Calculated properties

BaSnWO6 [P312]; PBEsol; static dielectric constant 16.8
Mo2ZrO8 [Pmn2_1], +2% uniaxial strain along [010]; PBEsol; static dielectric constant 12.1